At the transition-state theory on r²SCAN+rVV10 level, the reaction O-H* + MoCl5 → O-MoCl4* + HCl at a full inhibitor layer of ethanol (bound by EtOH + OH* → C2H5O* + H2O; 3.4 per nm²), less one molecule per cell, on amorphous SiO$_2$ with 4.1×10¹⁴ OH/cm² (1.45 nm² supercell, gas pressure 10 Pa) (remark: not checked against measurements; from a constrained structure, not a true saddle; one patch of a glass that a learned potential made; the slab has a lower form; with estimated vibrations) shows a log10 of the net rate per site in s⁻¹, ignoring competing reactions (250 °C) of 2.6, a log10 of the net rate per site in s⁻¹, ignoring competing reactions (400 °C) of 1.9 and a log10 of the net rate per site in s⁻¹, ignoring competing reactions (550 °C) of 1.5.